DFT results

compound	space group	functional	Fröhlich coupling α of the more strongly coupled carrier
ordered Sr0.5Ca0.5F2	P4/mmm	PBEsol's bands and phonons, by Fröhlich's formula	9.0